Calculated properties

Task: estimate the r²SCAN result for Al4Pt3La2Ge in P-4m2.
Answer: Al 3p PDOS per atom integrated over occupied states 2.1, band center ε_3p − EF of occupied Al states -3.25 eV, Ge 4s PDOS per atom integrated over occupied states 1.3, band center ε_4s − EF of occupied Ge states -8.78 eV, Ge 4p PDOS per atom integrated over occupied states 2.8 and band center ε_4p − EF of occupied Ge states -3.63 eV

Q: What does r²SCAN give for InAuLaSr in F-43m?
A: The La 5d PDOS per atom integrated over occupied states is 2.3, the band center ε_5d − EF of occupied La states is -1.91 eV, the La 4f PDOS per atom integrated over occupied states is 0.1, the band center ε_4f − EF of occupied La states is -1.27 eV, the Au 5d PDOS per atom integrated over occupied states is 9.7 and the band center ε_5d − EF of occupied Au states is -4.24 eV.

Q: What does r2SCAN+rVV10 give for ScTe3 in P21/m?
A: The Sc 3d PDOS per atom integrated over occupied states is 1.8, the band center ε_3d − EF of occupied Sc states is -1.84 eV, the Te 5s PDOS per atom integrated over occupied states is 1.9, the band center ε_5s − EF of occupied Te states is -10.88 eV, the Te 5p PDOS per atom integrated over occupied states is 4.3 and the band center ε_5p − EF of occupied Te states is -2.46 eV.

Q: What does r²SCAN give for Sn4CoLa2 in Amm2?
A: The La 5d PDOS per atom integrated over occupied states is 2.2, the band center ε_5d − EF of occupied La states is -2.06 eV, the La 4f PDOS per atom integrated over occupied states is 0.1, the band center ε_4f − EF of occupied La states is -1.37 eV, the Co 3d PDOS per atom integrated over occupied states is 7.9 and the band center ε_3d − EF of occupied Co states is -1.98 eV.

Task: estimate the r²SCAN result for Au2LaAs2 in Cmcm.
Answer: La 5d PDOS per atom integrated over occupied states 2.1, La 4f PDOS per atom integrated over occupied states 0.2, band center ε_4f − EF of occupied La states -1.78 eV, Au 5d PDOS per atom integrated over occupied states 9.7, band center ε_5d − EF of occupied Au states -4.46 eV and As 4s PDOS per atom integrated over occupied states 1.6

Task: estimate the r²SCAN result for IrPdO4 in P2/m.
Answer: Pd 4d PDOS per atom integrated over occupied states 8.0, band center ε_4d − EF of occupied Pd states -4.26 eV, Ir 5d PDOS per atom integrated over occupied states 6.5, band center ε_5d − EF of occupied Ir states -4.13 eV, O 2p PDOS per atom integrated over occupied states 4.8 and band center ε_2p − EF of occupied O states -4.84 eV

Q: What does r²SCAN give for CuPt3La2 in Fmmm?
A: The Cu 3d PDOS per atom integrated over occupied states is 9.7 and the band center ε_3d − EF of occupied Cu states is -2.90 eV.

Q: What does r²SCAN give for NaYbP2S6 in P-1?
A: The Yb 5d PDOS per atom integrated over occupied states is 1.8, the Yb 4f PDOS per atom integrated over occupied states is 13.3, the band center ε_4f − EF of occupied Yb states is -1.51 eV, the P 3p PDOS per atom integrated over occupied states is 2.9, the S 3p PDOS per atom integrated over occupied states is 4.6 and the band center ε_3p − EF of occupied S states is -2.18 eV.

Q: What does r2SCAN+rVV10 give for Tl2Te3 in Cc?
A: The Tl 6s PDOS per atom integrated over occupied states is 1.9, the occupied Tl 6s band center relative to the valence band maximum is -5.13 eV, the Tl 6p PDOS per atom integrated over occupied states is 1.1, the Te 5s PDOS per atom integrated over occupied states is 1.8, the occupied Te 5s band center relative to the valence band maximum is -10.96 eV and the Te 5p PDOS per atom integrated over occupied states is 4.1.

Task: estimate the r2SCAN+rVV10 result for C10H12BN3O2 in Pc.
Answer: O 2p PDOS per atom integrated over occupied states 4.8, occupied O 2p band center relative to the valence band maximum -3.35 eV, N 2p PDOS per atom integrated over occupied states 3.5 and occupied N 2p band center relative to the valence band maximum -5.30 eV

Task: estimate the r2SCAN+U result for YMn7O12 in Im-3.
Answer: Y 4d PDOS per atom integrated over occupied states 1.1, band center ε_4d − EF of occupied Y states -4.82 eV, Mn 3d PDOS per atom integrated over occupied states 4.9, band center ε_3d − EF of occupied Mn states -4.82 eV, O 2p PDOS per atom integrated over occupied states 5.1 and band center ε_2p − EF of occupied O states -4.73 eV

Task: estimate the r2SCAN+rVV10 result for La4CSe2S in P2/m.
Answer: La 5d PDOS per atom integrated over occupied states 2.0, La 4f PDOS per atom integrated over occupied states 0.2, band center ε_4f − EF of occupied La states -2.32 eV, C 2p PDOS per atom integrated over occupied states 3.2, band center ε_2p − EF of occupied C states -1.47 eV and Se 4p PDOS per atom integrated over occupied states 4.5

Q: What does r2SCAN+U+rVV10 give for ZnMn3O7·3H2O in R-3?
A: The H 1s PDOS per atom integrated over occupied states is 0.4 and the occupied H 1s band center relative to the valence band maximum is -7.12 eV.

Task: estimate the r²SCAN result for Sn5Rh2 in C2/c.
Answer: Rh 4d PDOS per atom integrated over occupied states 8.5, band center ε_4d − EF of occupied Rh states -2.69 eV, Sn 5s PDOS per atom integrated over occupied states 1.5, band center ε_5s − EF of occupied Sn states -7.26 eV, Sn 5p PDOS per atom integrated over occupied states 2.4 and band center ε_5p − EF of occupied Sn states -3.47 eV

Q: What does r2SCAN+rVV10 give for C12H10BrCuN6 in P-1?
A: The Cu 3d PDOS per atom integrated over occupied states is 9.7, the occupied Cu 3d band center relative to the valence band maximum is -0.86 eV, the C 2p PDOS per atom integrated over occupied states is 2.4, the occupied C 2p band center relative to the valence band maximum is -6.33 eV, the N 2p PDOS per atom integrated over occupied states is 3.2 and the occupied N 2p band center relative to the valence band maximum is -6.06 eV.

Task: estimate the r2SCAN+rVV10 result for HgC3NH4Br2 in P-1.
Answer: C 2p PDOS per atom integrated over occupied states 2.9, occupied C 2p band center relative to the valence band maximum -5.05 eV, Br 4p PDOS per atom integrated over occupied states 5.5 and occupied Br 4p band center relative to the valence band maximum -1.54 eV

Task: estimate the r²SCAN result for Sc4PdIn3 in P4/mmm.
Answer: In 5p PDOS per atom integrated over occupied states 2.5 and band center ε_5p − EF of occupied In states -2.54 eV

Task: estimate the r²SCAN result for Cs3ErAs2O8 in P-3m1.
Answer: As 4p PDOS per atom integrated over occupied states 1.2, occupied As 4p band center relative to the valence band maximum -4.15 eV, O 2p PDOS per atom integrated over occupied states 5.0 and occupied O 2p band center relative to the valence band maximum -1.74 eV

Q: What does r²SCAN give for Ag6BaAs2 in P4/mmm?
A: The Ba 5p PDOS per atom integrated over occupied states is 6.0, the band center ε_5p − EF of occupied Ba states is -13.75 eV, the Ag 4d PDOS per atom integrated over occupied states is 9.9, the band center ε_4d − EF of occupied Ag states is -4.71 eV, the As 4s PDOS per atom integrated over occupied states is 1.8 and the band center ε_4s − EF of occupied As states is -10.72 eV.

Q: What does r²SCAN give for In2Zn4La3 in C2/m?
A: The In 5s PDOS per atom integrated over occupied states is 1.3, the band center ε_5s − EF of occupied In states is -5.54 eV, the In 5p PDOS per atom integrated over occupied states is 2.7 and the band center ε_5p − EF of occupied In states is -1.64 eV.

Task: estimate the r²SCAN result for EuPdAt4O12 in C2.
Answer: Eu 5d PDOS per atom integrated over occupied states 0.8, band center ε_5d − EF of occupied Eu states -5.57 eV, Eu 4f PDOS per atom integrated over occupied states 6.6, band center ε_4f − EF of occupied Eu states -0.40 eV, Pd 4d PDOS per atom integrated over occupied states 8.5 and band center ε_4d − EF of occupied Pd states -3.40 eV

Task: estimate the r2SCAN+rVV10 result for C18H14AuCl2PSe in P-1.
Answer: Se 4p PDOS per atom integrated over occupied states 4.3, occupied Se 4p band center relative to the valence band maximum -1.92 eV, Cl 3p PDOS per atom integrated over occupied states 5.5 and occupied Cl 3p band center relative to the valence band maximum -1.38 eV

Q: What does r²SCAN give for SrBa2SbO6 in Fm-3m?
A: The Ba 5p PDOS per atom integrated over occupied states is 5.9, the band center ε_5p − EF of occupied Ba states is -11.10 eV, the Sb 5s PDOS per atom integrated over occupied states is 0.6, the band center ε_5s − EF of occupied Sb states is -6.72 eV, the Sb 5p PDOS per atom integrated over occupied states is 1.0 and the band center ε_5p − EF of occupied Sb states is -3.63 eV.

Task: estimate the r²SCAN result for Cr2Zr2Si2C in C2/m.
Answer: Zr 4d PDOS per atom integrated over occupied states 3.0, band center ε_4d − EF of occupied Zr states -2.73 eV, Cr 3d PDOS per atom integrated over occupied states 5.2, band center ε_3d − EF of occupied Cr states -2.43 eV, Si 3p PDOS per atom integrated over occupied states 3.0 and band center ε_3p − EF of occupied Si states -3.69 eV